crystal	space group	functional	mean Bader effective charge QB of Ca [e]	mean Bader effective charge QB of Y [e]	mean Bader effective charge QB of Sc [e]	mean Bader effective charge QB of Te [e]
Ca₄Y₃ScTe₈	R-3m	r²SCAN+rVV10	1.41	1.70	1.54	-1.54